DFT results

Formula, Symmetry, Case, Theory, Remark, Result
(110)-oriented CoPt₃ surface, #47, 6.6 Å film, vdW-DF, doubtful, spin polarisation near the Fermi level -39.89 %
Mg₆YTi, #123, "neutral titanium on the yttrium site, 32-atom cell", r²SCAN, -, density of states within about 0.4 eV of the Fermi level 0.590 states/eV per atom; spin polarisation near the Fermi level -6.47 %; net spin moment of the cell 10.07 μB; largest spin moment on one atom 1.743 μB
In2AlNAs2, I-4m2, "(100) surface, 4.0 Å film", LDA, -, ionization energy 4.9 eV
BiCoO₃, #62, "neutral oxygen vacancy (2-fold site), 40-atom cell", HSE06, -, net spin moment of the cell 6 μB; largest spin moment on one atom 2.515 μB
Cd₅Se₃Te₂, #44, -, PBEsol, doubtful: the gap is so narrow that the bands may be inverted, hole mass (harmonic mean over directions) 0.108 m_e
Au₆Ag₂Zn₃, #12, "mercury substitutional on silver, 1 in 6", PBEsol, -, density of states within about 0.4 eV of the Fermi level 0.245 states/eV per atom
Au₃In₃Sb, #148, "lead substitutional on indium, 1 in 12", vdW-DF-C09, -, density of states within about 0.4 eV of the Fermi level 0.365 states/eV per atom
TaIr, #51, "hafnium substitutional on tantalum (site 1 of 2), 1 in 12", r2SCAN+rVV10, -, density of states within about 0.4 eV of the Fermi level 0.735 states/eV per atom
LaFeCN, P4/nmm, "(100) surface, 3.6 Å film", BLYP, doubtful, work function 1.9 eV
hexagonal-diamond Ge, -, -, HSE06, -, theoretical widest gap near the Fermi level 0.357 eV; theoretical gap between filled and empty levels 0.357 eV
SmRu2P2, I4/mmm, "S substituting for P, 25% S", PBEsol, -, lattice constant a 3.966 Å; lattice constant c 10.61 Å; mean distance from the doped site to its 5 nearest neighbours 2.432 Å; change in volume per atom 4.558 %
Y3PdCu2, P4/mmm, -, PBEsol, -, formation energy -0.4 eV/atom